DFT results

With PBEsol, harmonic, we obtain for K2Sr(OH)2Se·6H2O in P4mm a lowest Γ-point optical phonon frequency (PBEsol, negative if imaginary) of 34 cm-1, a highest zone-centre vibrational frequency in PBEsol neglecting LO–TO splitting of 3697 cm-1, a minimum phonon wavenumber over wave vectors that double the unit cell (DFT-PBEsol, negative when imaginary) of -29 cm-1, a most negative imaginary-mode wavenumber calculated with the PBEsol functional (0 if none) of -29 cm-1 and a PBEsol highest phonon frequency ω_max of 3698 cm-1.
Calculations on NaAlSiS4 in I-4 with PBEsol, harmonic yield a lowest Γ-point optical phonon frequency (PBEsol, negative if imaginary) of -30 cm-1, a highest zone-centre vibrational frequency in PBEsol neglecting LO–TO splitting of 558 cm-1, a minimum phonon wavenumber over wave vectors that double the unit cell (DFT-PBEsol, negative when imaginary) of -40 cm-1, a most negative imaginary-mode wavenumber calculated with the PBEsol functional (0 if none) of -40 cm-1 and a PBEsol highest phonon frequency ω_max of 574 cm-1.
Calculations on SmRh6InB2 in Fm-3m with PBEsol, harmonic yield a lowest Γ-point optical phonon frequency (PBEsol, negative if imaginary) of 61 cm-1, a highest zone-centre vibrational frequency in PBEsol neglecting LO–TO splitting of 670 cm-1, a minimum phonon wavenumber over wave vectors that double the unit cell (DFT-PBEsol, negative when imaginary) of 65 cm-1, a most negative imaginary-mode wavenumber calculated with the PBEsol functional (0 if none) of 0 cm-1, a PBEsol highest phonon frequency ω_max of 670 cm-1 and a ⟨ωph⟩ from PBEsol of 228 cm-1.
With PBEsol, harmonic, we obtain for Y2NbBe4S in R-3m (element: Be) a lowest Γ-point optical phonon frequency (PBEsol, negative if imaginary) of 116 cm-1, a highest zone-centre vibrational frequency in PBEsol neglecting LO–TO splitting of 614 cm-1, a minimum phonon wavenumber over wave vectors that double the unit cell (DFT-PBEsol, negative when imaginary) of 70 cm-1, a most negative imaginary-mode wavenumber calculated with the PBEsol functional (0 if none) of 0 cm-1, a PBEsol highest phonon frequency ω_max of 614 cm-1 and a ⟨ωph⟩ from PBEsol of 334 cm-1.
With PBEsol, harmonic, we obtain for rhombohedral LaNiO3 (element: Ni) a lowest Γ-point optical phonon frequency (PBEsol, negative if imaginary) of 72 cm-1, a highest zone-centre vibrational frequency in PBEsol neglecting LO–TO splitting of 602 cm-1, a minimum phonon wavenumber over wave vectors that double the unit cell (DFT-PBEsol, negative when imaginary) of 63 cm-1, a most negative imaginary-mode wavenumber calculated with the PBEsol functional (0 if none) of 0 cm-1, a PBEsol highest phonon frequency ω_max of 602 cm-1 and a ⟨ωph⟩ from PBEsol of 293 cm-1.
Calculations on ErIr2In in Fm-3m with PBEsol, harmonic yield a lowest Γ-point optical phonon frequency (PBEsol, negative if imaginary) of 125 cm-1, a highest zone-centre vibrational frequency in PBEsol neglecting LO–TO splitting of 162 cm-1, a minimum phonon wavenumber over wave vectors that double the unit cell (DFT-PBEsol, negative when imaginary) of 66 cm-1, a most negative imaginary-mode wavenumber calculated with the PBEsol functional (0 if none) of 0 cm-1, a PBEsol highest phonon frequency ω_max of 194 cm-1 and a ⟨ωph⟩ from PBEsol of 125 cm-1.
With PBEsol, harmonic, we obtain for sodium trifluoroberyllate in P21/c (element: Be) a lowest Γ-point optical phonon frequency (PBEsol, negative if imaginary) of 59 cm-1, a highest zone-centre vibrational frequency in PBEsol neglecting LO–TO splitting of 963 cm-1, a minimum phonon wavenumber over wave vectors that double the unit cell (DFT-PBEsol, negative when imaginary) of 40 cm-1, a most negative imaginary-mode wavenumber calculated with the PBEsol functional (0 if none) of 0 cm-1, a PBEsol highest phonon frequency ω_max of 1055 cm-1 and a ⟨ωph⟩ from PBEsol of 348 cm-1.
Calculations on cesium hexachlorobismuthate(III) in P42/m with PBEsol, harmonic yield a lowest Γ-point optical phonon frequency (PBEsol, negative if imaginary) of 9 cm-1, a highest zone-centre vibrational frequency in PBEsol neglecting LO–TO splitting of 248 cm-1, a minimum phonon wavenumber over wave vectors that double the unit cell (DFT-PBEsol, negative when imaginary) of -4 cm-1 and a PBEsol highest phonon frequency ω_max of 248 cm-1.
With PBEsol, harmonic, we obtain for Ba2HfZrO6 in Fm-3m a lowest Γ-point optical phonon frequency (PBEsol, negative if imaginary) of -56 cm-1, a highest zone-centre vibrational frequency in PBEsol neglecting LO–TO splitting of 805 cm-1, a minimum phonon wavenumber over wave vectors that double the unit cell (DFT-PBEsol, negative when imaginary) of 60 cm-1, a most negative imaginary-mode wavenumber calculated with the PBEsol functional (0 if none) of -56 cm-1, a PBEsol highest phonon frequency ω_max of 805 cm-1 and a PBEsol phonon frequency of the octahedral tilting mode (imaginary shown as negative) of -56 cm-1.
Calculations on ZnCo2O4 in Fd-3m with PBEsol, harmonic yield a lowest Γ-point optical phonon frequency (PBEsol, negative if imaginary) of 176 cm-1, a highest zone-centre vibrational frequency in PBEsol neglecting LO–TO splitting of 698 cm-1, a minimum phonon wavenumber over wave vectors that double the unit cell (DFT-PBEsol, negative when imaginary) of 107 cm-1, a most negative imaginary-mode wavenumber calculated with the PBEsol functional (0 if none) of 0 cm-1, a PBEsol highest phonon frequency ω_max of 698 cm-1 and a ⟨ωph⟩ from PBEsol of 424 cm-1. As measured, ZnCo2O4 (spinel, Fd-3m) has a highest zone-centre phonon of 686.31 cm⁻¹ (A1g, highest Raman mode, cation-disordered electrodeposited film, Raman spectroscopy).
Calculations on LiMnCrO4 in Imma with PBEsol, harmonic yield a lowest Γ-point optical phonon frequency (PBEsol, negative if imaginary) of 189 cm-1, a highest zone-centre vibrational frequency in PBEsol neglecting LO–TO splitting of 637 cm-1, a minimum phonon wavenumber over wave vectors that double the unit cell (DFT-PBEsol, negative when imaginary) of 97 cm-1, a most negative imaginary-mode wavenumber calculated with the PBEsol functional (0 if none) of 0 cm-1, a PBEsol highest phonon frequency ω_max of 656 cm-1 and a ⟨ωph⟩ from PBEsol of 416 cm-1.
With PBEsol, harmonic, we obtain for Tl2Cd3Te4 in P-3m1 (element: Tl) a lowest Γ-point optical phonon frequency (PBEsol, negative if imaginary) of 20 cm-1, a highest zone-centre vibrational frequency in PBEsol neglecting LO–TO splitting of 144 cm-1, a minimum phonon wavenumber over wave vectors that double the unit cell (DFT-PBEsol, negative when imaginary) of 12 cm-1, a most negative imaginary-mode wavenumber calculated with the PBEsol functional (0 if none) of 0 cm-1, a PBEsol highest phonon frequency ω_max of 151 cm-1 and a ⟨ωph⟩ from PBEsol of 77 cm-1.